Crystal  Space group  System  Functional  Result
Ca2 Cd1 Rh3  R-3m  -  PET-OMat-S (machine-learned potential)  C44 35.16 GPa; Voigt-Reuss-Hill Poisson ratio ν_VRH 0.324; longitudinal sound velocity v_l (polycrystalline) 4.566 km s⁻¹; polycrystalline shear wave velocity 2.332 km s⁻¹; elastic-constant Debye temperature T_D 289.0 K
As1 In4 Sb3  Pm-3m  -  PBEsol  DOS near E_F (about ±0.4 eV) 0.564 states/eV per atom; highest phonon frequency at q = 0 for the cell used in the calculation 145.0 cm⁻¹
Au2 Mg1 Si2 Sr1  P-3m1  -  TM  DOS near E_F (about ±0.2 eV) 0.346 states/eV per atom
Be2 Mg1 P2  P-3m1  fixed MgBe₂As₂ cell  PBEsol  theoretical band gap 0.71 eV